ScPb2SbO6 in P4/mmm, no. 123, uniaxially strained by -1% along [110]
functional: DFT-PBEsol
mean transverse strain: 0.248 %

RhCo4Ni in P3m1, no. 156, uniaxially strained by +0.75% along [1-100]
functional: DFT-PBEsol
mean transverse strain: -0.205 %

Ni3TeP3Cl3 in R3, no. 146, uniaxially strained by -1.6% along [0001]
functional: PBE+D3(BJ)
mean transverse strain: 0.404 %

LuAuGe in P63mc, no. 186, uniaxially strained by -1% along [0001]
functional: DFT-PBE
mean transverse strain: 0.206 %

Ga6AlAs7 in R3m, no. 160, uniaxially strained by +1.5% along [1-100]
functional: DFT-PBEsol
mean transverse strain: -0.341 %

ThFe4Al8 in I4/mmm, no. 139, uniaxially strained by +0.75% along [110]
functional: DFT-PBEsol
mean transverse strain: -0.168 %

TiNbRu2 in P4/mmm, no. 123, uniaxially strained by -2.25% along [110]
functional: DFT-PBEsol
mean transverse strain: 0.826 %

NaAg4Sb2 in R-3m, no. 166, uniaxially strained by -1.5% along [1-100]
functional: DFT-PBEsol
mean transverse strain: 0.750 %

magnesium metastannate (MgSnO3) in R32, no. 155, uniaxially strained by +1.2% along [11-20]
functional: DFT-PBEsol
mean transverse strain: -0.343 %

gallium(III) nitride (GaN), uniaxially strained by +1.5% along [11-20]
functional: DFT-PBEsol
mean transverse strain: -0.372 %

Hf4ZrCN4 in R3m, no. 160, uniaxially strained by +1.2% along [1-100]
functional: DFT-PBE
mean transverse strain: -0.320 %

Sc4AlN5 in R-3m, -1.5% uniaxial strain along [11-20]
functional: DFT-PBE
mean transverse strain: 0.327 %

Al2ScN3 in P3m1, +3% uniaxial strain along [1-100]
functional: DFT-PBEsol
mean transverse strain: -0.943 %

W2MoN3 in P-6m2, no. 187, uniaxially strained by -1% along [1-100]
functional: DFT-PBEsol
mean transverse strain: 0.244 %

thallium tetrafluoroaluminate (TlAlF4) in P4/mmm, no. 123, uniaxially strained by +1.5% along [001]
functional: DFT-PBEsol
mean transverse strain: -0.223 %

Ta3Nb5N8 in P3m1, no. 156, uniaxially strained by +0.5% along [0001]
functional: DFT-r2SCAN
mean transverse strain: -0.083 %